Computed values

## Ag₂BiGaS₄ (Pmn2₁)
r2SCAN results
formation energy from the elements: -0.42 eV/atom

## RbTi₂Br₆ (C2/m)
r2SCAN+U+rVV10 shifted to the HSE06 gap results
theoretical absorption threshold measured from the band-gap energy: 0.01 eV
direct-transition absorption onset at α = 10 × 10⁴ cm⁻¹: 0.88 eV
α_direct at λ = 589 nm: 0.16 per μm
ideal solar cell efficiency for a 0.5 μm thick absorber with direct absorption only: 12.7 %

## CaYAuSe₃ (P2₁/m)
r2SCAN results
L* value: 60
CIE a*: 0.00
CIELAB yellow-blue coordinate b*: -5
metric chroma C*ab: 5

## Y₃Co₃Zn (Cmcm)
r2SCAN results
C44: 31.1 GPa
C55: 25.2 GPa
C66: 30.9 GPa

## Ba₃BeZr₆Cl₁₈ (R-3c)
r2SCAN+rVV10 results
electric field gradient Vzz at Be: -0.015 ×10²¹ V/m²
asymmetry parameter of the electric field gradient at Be: 0.00
magnitude of the Be quadrupole coupling constant: 0.019 MHz
highest Be NQR frequency: 0.009 MHz
electric field gradient Vzz at Zr: -11.1 ×10²¹ V/m²
asymmetry parameter of the electric field gradient at Zr: 0.18

## NaTl₂MnCl₅ (Cmc2₁)
r2SCAN+U+rVV10 results
mean Bader atomic volume of sodium: 9.5 Å³
mean Bader atomic volume of thallium: 30.6 Å³
mean Bader atomic volume of manganese: 11.8 Å³
mean Bader atomic volume of chlorine: 31.0 Å³

## C₉H₁₉O₅P (P-1)
r2SCAN+rVV10 results
per-atom electron population of the occupied O(2p) states: 4.9
oxygen 2p band centre (filled states only, valence band top at zero): -3.89 eV

## NiC₆N₂H₄Br₂ (Pmc2₁)
r2SCAN+rVV10 results
local magnetic moment on Ni: 1.52 Bohr magnetons

## CaHfO₃ (I4/mcm)
r2SCAN results
mean Bader atomic volume of calcium: 12.6 Å³
mean Bader atomic volume of hafnium: 9.6 Å³
mean Bader atomic volume of oxygen: 14.2 Å³

## K₂LaSbTe₄ (P2/m)
r2SCAN+rVV10 results
ΔE_hull: 17 meV atom⁻¹
cohesion energy: 3.52 eV/atom
density ρ: 4.78 g cm⁻³
ΔEf with SOC: -1.153 eV/atom

## KAl3Ge2O9 (P63/mmc)
r2SCAN results
nearest-neighbour bond length d(Ge–O): 1.75 Å
nearest-neighbour bond length d(Al–O): 1.83 Å
nearest-neighbour bond length d(K–O): 2.80 Å

## SrMgRuGa₂ (P4/mmm)
r2SCAN results
Drude plasma energy ħΩ_p: 3.07 eV
r.m.s. Fermi speed: 5.62 ×10⁵ m/s
ρ0λ product: 32.8 ×10⁻¹⁶ Ω m²
minimum plasma frequency: 3.02 eV
maximum plasma frequency: 3.09 eV
ρλ product along the best axis: 31.6 ×10⁻¹⁶ Ω m²

## NaHgOsO₄ (Cmcm)
r2SCAN+rVV10 results
m*_DOS (electrons): 3.3 m₀
effective conduction band density of states (300 K): 1.5e+20 cm^-3
separation between the lowest conduction band and the next one of the same spin: 0.03 eV
mh*: 29 m₀
hole DOS effective mass: 15 m₀
effective valence band density of states (300 K): 1.5e+21 cm^-3

## Y₃Ru₂Zn₃ (Cmcm)
r2SCAN results
per-atom electron population of the occupied Y(4d) states: 2.2
band center ε_4d − EF of occupied Y states: -1.98 eV
per-atom electron population of the occupied Ru(4d) states: 7.8
band center ε_4d − EF of occupied Ru states: -1.72 eV
per-atom electron population of the occupied Zn(3d) states: 9.9
band center ε_3d − EF of occupied Zn states: -7.22 eV

## HeAs2O3 (Fd-3m)
r2SCAN+rVV10 results
electric field gradient Vzz at O: 12.1 ×10²¹ V/m²
asymmetry parameter of the electric field gradient at O: 0.70
magnitude of the O quadrupole coupling constant: 7.50 MHz
highest O NQR frequency: 2.08 MHz

## CrRh4 (I4/m)
r2SCAN results
logarithmic derivative of the magnetic moment with respect to volume: 2.63
B: 234 GPa